Computed values

GaFe3N in #63, under biaxial strain of +1.5% in the (001) plane, other dimensions fixed
functional: PBEsol+DMFT
calculated bandgap energy: 0.00 eV

Pt3Ni5 in #119
functional: MACE-MPA-0 (machine-learned potential)
atomic volume: 12.9 Å^3/atom

MoW2Se6 in #187, (0001) biaxial strain, ε = +1.5%
functional: rev-vdW-DF2
directional harmonic mean hole mass ⟨1/m_h*⟩⁻¹: 0.904 m_0
E_strain: 5.989 meV atom⁻¹
mean in-plane stress (negative in compression): 3.038 GPa

C3H3BrN2O3 in #11
functional: DFT (LDA)
E_form: -0.30 eV atom⁻¹

MgCdHg2S4 in P4mm
functional: DFT-HSE06
average DOS within approximately ±0.2 eV of the Fermi level: 0.091 states/eV per atom

CH8N4O4Te in #2
functional: HSE06+D3(BJ)
remark: doubtful: it includes the strain energy of another functional's geometry
E_form: -0.47 eV atom⁻¹

ReBaF6 in #166
functional: TM
atomic volume: 14.6 Å^3/atom

AlPd2 in #62
functional: DFT-r2SCAN
atomic volume: 14.4 Å^3/atom

C4H3N3 in #7, +3% strain applied along the [001] axis
functional: HSE06+D3
remark: doubtful
directional harmonic mean hole mass ⟨1/m_h*⟩⁻¹: 6.066 m_0

ZrVS2Se2 in #12
functional: BEEF-vdW
E_form: -1.05 eV atom⁻¹

Ga3Al3S6TeSe2 in #8, (001) biaxial strain, ε = +1%
functional: DFT (LDA)
directional harmonic mean hole mass ⟨1/m_h*⟩⁻¹: 0.752 m_0

MnHg3Se4 in P-43m, +1% biaxial strain in the (111) plane
functional: N12
atomic volume: 28.2 Å^3/atom

Pb3Sn2Si3 in #38, (001) biaxial strain, ε = -1.5%
functional: PET-MAD-S 1.6 (machine-learned potential)
E_strain: 3.078 meV atom⁻¹
mean in-plane stress (negative in compression): -1.058 GPa

Hg2KPSe4 in #23
functional: DFT-r2SCAN
atomic volume: 28.1 Å^3/atom

Ba8LaYN10 in P4
functional: MACE-MPA-0 (machine-learned potential)
B_0: 43 GPa

CdI2-type NiO2, -3% strain applied along the [0001] axis
functional: HSE06+D3
a-axis length: 2.763 Å
density ρ: 5.116 g/cm³
average nearest-neighbor distance: 1.846 Å
shortest O–X distance (X in the first shell): 1.846 Å
maximum distance from O to its first-shell neighbors: 1.846 Å

Pu2O2S in #164
functional: WC
maximum spin magnetic moment on a single atom: 4.580 Bohr magnetons

Al6Ni5 in #71
functional: PET-OMat-S (machine-learned potential)
B_0: 141 GPa

MnSeTe in #156
functional: r²SCAN+rVV10
a-axis length: 3.738 Å
unit-cell parameter c: 5.820 Å
density ρ: 6.166 g/cm³
average nearest-neighbor distance: 2.574 Å

Ir8Fe in I4/mmm
functional: DFT-PBEsol
average DOS within approximately ±0.2 eV of the Fermi level: 0.929 states/eV per atom
spin polarisation of the electronic states near the Fermi level: 7.98 %
G_VRH: 226.9 GPa
VRH Young's modulus: 561.1 GPa
elastic stiffness constant C11: 685.0 GPa
elastic stiffness constant C12: 143.8 GPa

Pd2Co9Fe in #156
functional: DFT-HSE06
E_form: -0.14 eV atom⁻¹

ZrTaNbSb in I4/mmm
functional: DFT-PBEsol
min. optical phonon freq. at Γ (imag. as negative): 83.04 cm⁻¹

Mn2HfCa3O9 in #164, keeping the Sr3HfMn2O9 lattice
functional: DFT-r2SCAN
directional harmonic mean hole mass ⟨1/m_h*⟩⁻¹: 1.314 m_0
maximum spin magnetic moment on a single atom: 2.749 Bohr magnetons

V2CSb in #194, (0001) biaxial strain, ε = +4.5%
functional: r²SCAN+D3(BJ)-ATM
atomic volume: 14.1 Å^3/atom